DFT results

CaPdZn₂ (Cmcm) | r²SCAN | ω_p: 5.09 eV | square root of the mean-square Fermi velocity: 6.26 ×10⁵ m/s | ρ_0 × λ: 13.2 ×10⁻¹⁶ Ω m² | lowest plasma frequency ω_p: 3.84 eV | largest intraband plasma frequency: 6.07 eV | figure of merit ρλ along the optimal transport axis: 10.1 ×10⁻¹⁶ Ω m²
Y₄AlSi₃ (Pmm2) | r²SCAN | ω_p: 3.40 eV | square root of the mean-square Fermi velocity: 4.22 ×10⁵ m/s | ρ_0 × λ: 18.7 ×10⁻¹⁶ Ω m² | lowest plasma frequency ω_p: 1.72 eV | largest intraband plasma frequency: 5.03 eV | figure of merit ρλ along the optimal transport axis: 8.54 ×10⁻¹⁶ Ω m²
Ti3V4Mo2 (C2/m) | r²SCAN | ω_p: 3.16 eV | square root of the mean-square Fermi velocity: 2.31 ×10⁵ m/s | ρ_0 × λ: 12.4 ×10⁻¹⁶ Ω m² | lowest plasma frequency ω_p: 2.40 eV | largest intraband plasma frequency: 4.27 eV | figure of merit ρλ along the optimal transport axis: 6.94 ×10⁻¹⁶ Ω m²
CaPd₄Al₃ (R3̄m) | r²SCAN | ω_p: 5.79 eV | square root of the mean-square Fermi velocity: 7.74 ×10⁵ m/s | ρ_0 × λ: 12.2 ×10⁻¹⁶ Ω m² | lowest plasma frequency ω_p: 4.92 eV | largest intraband plasma frequency: 6.18 eV | figure of merit ρλ along the optimal transport axis: 11.1 ×10⁻¹⁶ Ω m²
BaLaAgSi₃ (Fmmm) | r²SCAN | ω_p: 2.37 eV | square root of the mean-square Fermi velocity: 3.10 ×10⁵ m/s | ρ_0 × λ: 29.8 ×10⁻¹⁶ Ω m² | lowest plasma frequency ω_p: 1.80 eV | largest intraband plasma frequency: 2.66 eV | figure of merit ρλ along the optimal transport axis: 24.2 ×10⁻¹⁶ Ω m²
Fe₇B₃ (P6₃mc) | r²SCAN | ω_p: 3.31 eV | square root of the mean-square Fermi velocity: 3.26 ×10⁵ m/s | ρ_0 × λ: 17.7 ×10⁻¹⁶ Ω m² | lowest plasma frequency ω_p: 2.70 eV | largest intraband plasma frequency: 4.27 eV | figure of merit ρλ along the optimal transport axis: 11.5 ×10⁻¹⁶ Ω m²
PdAgAu₂ (P4/mmm) | r²SCAN | ω_p: 6.86 eV | square root of the mean-square Fermi velocity: 9.01 ×10⁵ m/s | ρ_0 × λ: 10.4 ×10⁻¹⁶ Ω m² | lowest plasma frequency ω_p: 6.50 eV | largest intraband plasma frequency: 7.03 eV | figure of merit ρλ along the optimal transport axis: 9.36 ×10⁻¹⁶ Ω m²
V₁₃Fe₃ (Amm2) | r²SCAN | ω_p: 4.44 eV | square root of the mean-square Fermi velocity: 3.27 ×10⁵ m/s | ρ_0 × λ: 9.40 ×10⁻¹⁶ Ω m² | lowest plasma frequency ω_p: 4.07 eV | largest intraband plasma frequency: 4.99 eV | figure of merit ρλ along the optimal transport axis: 7.51 ×10⁻¹⁶ Ω m²
Ca2Cu4ZnGa3 (P-4m2) | r²SCAN | ω_p: 5.88 eV | square root of the mean-square Fermi velocity: 7.19 ×10⁵ m/s | ρ_0 × λ: 10.8 ×10⁻¹⁶ Ω m² | lowest plasma frequency ω_p: 5.37 eV | largest intraband plasma frequency: 6.13 eV | figure of merit ρλ along the optimal transport axis: 9.69 ×10⁻¹⁶ Ω m²
Zr₅Ir₆Zn (Immm) | r²SCAN | ω_p: 4.16 eV | square root of the mean-square Fermi velocity: 4.45 ×10⁵ m/s | ρ_0 × λ: 14.3 ×10⁻¹⁶ Ω m² | lowest plasma frequency ω_p: 3.05 eV | largest intraband plasma frequency: 5.73 eV | figure of merit ρλ along the optimal transport axis: 7.64 ×10⁻¹⁶ Ω m²
Ca₂Au₂In (Immm) | r²SCAN | ω_p: 4.74 eV | square root of the mean-square Fermi velocity: 6.59 ×10⁵ m/s | ρ_0 × λ: 16.4 ×10⁻¹⁶ Ω m² | lowest plasma frequency ω_p: 3.58 eV | largest intraband plasma frequency: 5.55 eV | figure of merit ρλ along the optimal transport axis: 12.7 ×10⁻¹⁶ Ω m²
Y₂MgAu₃Zn₄ (P4̄m2) | r²SCAN | ω_p: 5.81 eV | square root of the mean-square Fermi velocity: 7.47 ×10⁵ m/s | ρ_0 × λ: 11.3 ×10⁻¹⁶ Ω m² | lowest plasma frequency ω_p: 4.86 eV | largest intraband plasma frequency: 6.23 eV | figure of merit ρλ along the optimal transport axis: 9.77 ×10⁻¹⁶ Ω m²
Mg3NiPd2In3 (P-62m) | r²SCAN | ω_p: 5.51 eV | square root of the mean-square Fermi velocity: 7.78 ×10⁵ m/s | ρ_0 × λ: 13.3 ×10⁻¹⁶ Ω m² | lowest plasma frequency ω_p: 5.27 eV | largest intraband plasma frequency: 5.63 eV | figure of merit ρλ along the optimal transport axis: 13.2 ×10⁻¹⁶ Ω m²
Dy₂B₄C (Immm) | r²SCAN | ω_p: 4.48 eV | square root of the mean-square Fermi velocity: 6.43 ×10⁵ m/s | ρ_0 × λ: 17.1 ×10⁻¹⁶ Ω m² | lowest plasma frequency ω_p: 3.75 eV | largest intraband plasma frequency: 4.98 eV | figure of merit ρλ along the optimal transport axis: 13.8 ×10⁻¹⁶ Ω m²
PtSeCl (P4₂/mmc) | r²SCAN | ω_p: 4.80 eV | square root of the mean-square Fermi velocity: 10.2 ×10⁵ m/s | ρ_0 × λ: 23.0 ×10⁻¹⁶ Ω m² | lowest plasma frequency ω_p: 0.98 eV | largest intraband plasma frequency: 8.20 eV | figure of merit ρλ along the optimal transport axis: 8.22 ×10⁻¹⁶ Ω m²
Ti₂Co₂CuAl₅ (P4/mbm) | r²SCAN | ω_p: 2.33 eV | square root of the mean-square Fermi velocity: 2.89 ×10⁵ m/s | ρ_0 × λ: 28.3 ×10⁻¹⁶ Ω m² | lowest plasma frequency ω_p: 2.26 eV | largest intraband plasma frequency: 2.47 eV | figure of merit ρλ along the optimal transport axis: 23.8 ×10⁻¹⁶ Ω m²
La₂AgZn₁₆ (R3m) | r²SCAN | ω_p: 3.54 eV | square root of the mean-square Fermi velocity: 5.05 ×10⁵ m/s | ρ_0 × λ: 21.7 ×10⁻¹⁶ Ω m² | lowest plasma frequency ω_p: 3.50 eV | largest intraband plasma frequency: 3.61 eV | figure of merit ρλ along the optimal transport axis: 21.4 ×10⁻¹⁶ Ω m²
Sc₉In₃O₂ (P3̄m1) | r²SCAN | ω_p: 2.06 eV | square root of the mean-square Fermi velocity: 2.36 ×10⁵ m/s | ρ_0 × λ: 29.1 ×10⁻¹⁶ Ω m² | lowest plasma frequency ω_p: 1.79 eV | largest intraband plasma frequency: 2.18 eV | figure of merit ρλ along the optimal transport axis: 24.8 ×10⁻¹⁶ Ω m²
LaYTe₆ (Amm2) | r²SCAN+rVV10 | ω_p: 5.87 eV | square root of the mean-square Fermi velocity: 14.5 ×10⁵ m/s | ρ_0 × λ: 21.2 ×10⁻¹⁶ Ω m² | lowest plasma frequency ω_p: 0.54 eV | largest intraband plasma frequency: 7.26 eV | figure of merit ρλ along the optimal transport axis: 13.9 ×10⁻¹⁶ Ω m²
SnGe₅Te₇ (Cmc2₁) | r²SCAN+rVV10 | ω_p: 2.46 eV | square root of the mean-square Fermi velocity: 3.47 ×10⁵ m/s | ρ_0 × λ: 30.9 ×10⁻¹⁶ Ω m² | lowest plasma frequency ω_p: 1.40 eV | largest intraband plasma frequency: 3.20 eV | figure of merit ρλ along the optimal transport axis: 19.6 ×10⁻¹⁶ Ω m²
CuCoS₄ (P2/m) | r²SCAN | ω_p: 3.76 eV | square root of the mean-square Fermi velocity: 4.65 ×10⁵ m/s | ρ_0 × λ: 17.2 ×10⁻¹⁶ Ω m² | lowest plasma frequency ω_p: 3.29 eV | largest intraband plasma frequency: 4.21 eV | figure of merit ρλ along the optimal transport axis: 13.8 ×10⁻¹⁶ Ω m²
BaMg₂In₄Al (R3̄m) | r²SCAN | ω_p: 5.42 eV | square root of the mean-square Fermi velocity: 9.25 ×10⁵ m/s | ρ_0 × λ: 16.8 ×10⁻¹⁶ Ω m² | lowest plasma frequency ω_p: 2.58 eV | largest intraband plasma frequency: 6.38 eV | figure of merit ρλ along the optimal transport axis: 12.5 ×10⁻¹⁶ Ω m²
ZnAl₆ (Cmcm) | r²SCAN | ω_p: 8.17 eV | square root of the mean-square Fermi velocity: 10.9 ×10⁵ m/s | ρ_0 × λ: 8.66 ×10⁻¹⁶ Ω m² | lowest plasma frequency ω_p: 7.26 eV | largest intraband plasma frequency: 8.84 eV | figure of merit ρλ along the optimal transport axis: 7.71 ×10⁻¹⁶ Ω m²
Y₂AuSi (Amm2) | r²SCAN | ω_p: 2.71 eV | square root of the mean-square Fermi velocity: 4.47 ×10⁵ m/s | ρ_0 × λ: 31.3 ×10⁻¹⁶ Ω m² | lowest plasma frequency ω_p: 1.90 eV | largest intraband plasma frequency: 3.85 eV | figure of merit ρλ along the optimal transport axis: 16.9 ×10⁻¹⁶ Ω m²
RhPt₁₂Sb₃ (P4/mmm) | r²SCAN | ω_p: 2.52 eV | square root of the mean-square Fermi velocity: 2.46 ×10⁵ m/s | ρ_0 × λ: 23.4 ×10⁻¹⁶ Ω m² | lowest plasma frequency ω_p: 1.33 eV | largest intraband plasma frequency: 2.94 eV | figure of merit ρλ along the optimal transport axis: 18.0 ×10⁻¹⁶ Ω m²
SrMn3Ge2 (P63/mmc) | r²SCAN | ω_p: 3.05 eV | square root of the mean-square Fermi velocity: 4.83 ×10⁵ m/s | ρ_0 × λ: 28.1 ×10⁻¹⁶ Ω m² | lowest plasma frequency ω_p: 3.03 eV | largest intraband plasma frequency: 3.11 eV | figure of merit ρλ along the optimal transport axis: 27.1 ×10⁻¹⁶ Ω m²
HfTi₂Se₄ (C2/m) | r²SCAN | ω_p: 1.08 eV | square root of the mean-square Fermi velocity: 1.68 ×10⁵ m/s | ρ_0 × λ: 80.1 ×10⁻¹⁶ Ω m² | lowest plasma frequency ω_p: 0.62 eV | largest intraband plasma frequency: 1.49 eV | figure of merit ρλ along the optimal transport axis: 45.2 ×10⁻¹⁶ Ω m²
Ti₄NbTe₈ (C2/m) | r²SCAN+rVV10 | ω_p: 1.10 eV | square root of the mean-square Fermi velocity: 1.88 ×10⁵ m/s | ρ_0 × λ: 84.0 ×10⁻¹⁶ Ω m² | lowest plasma frequency ω_p: 0.93 eV | largest intraband plasma frequency: 1.32 eV | figure of merit ρλ along the optimal transport axis: 63.0 ×10⁻¹⁶ Ω m²
Ce₂Ru₂Al (Cmce) | r²SCAN | ω_p: 2.17 eV | square root of the mean-square Fermi velocity: 1.78 ×10⁵ m/s | ρ_0 × λ: 20.1 ×10⁻¹⁶ Ω m² | lowest plasma frequency ω_p: 2.09 eV | largest intraband plasma frequency: 2.32 eV | figure of merit ρλ along the optimal transport axis: 19.4 ×10⁻¹⁶ Ω m²
SrNi₄Ga₈ (I4/mmm) | r²SCAN | ω_p: 4.14 eV | square root of the mean-square Fermi velocity: 5.52 ×10⁵ m/s | ρ_0 × λ: 17.4 ×10⁻¹⁶ Ω m² | lowest plasma frequency ω_p: 3.36 eV | largest intraband plasma frequency: 4.48 eV | figure of merit ρλ along the optimal transport axis: 15.3 ×10⁻¹⁶ Ω m²
Na₃MnV₂Se₆ (C2/m) | r²SCAN | ω_p: 0.54 eV | square root of the mean-square Fermi velocity: 1.07 ×10⁵ m/s | ρ_0 × λ: 197 ×10⁻¹⁶ Ω m² | lowest plasma frequency ω_p: 0.43 eV | largest intraband plasma frequency: 0.70 eV | figure of merit ρλ along the optimal transport axis: 123 ×10⁻¹⁶ Ω m²
YPdAg₂ (I4/mmm) | r²SCAN | ω_p: 4.73 eV | square root of the mean-square Fermi velocity: 7.11 ×10⁵ m/s | ρ_0 × λ: 17.1 ×10⁻¹⁶ Ω m² | lowest plasma frequency ω_p: 4.04 eV | largest intraband plasma frequency: 5.04 eV | figure of merit ρλ along the optimal transport axis: 15.5 ×10⁻¹⁶ Ω m²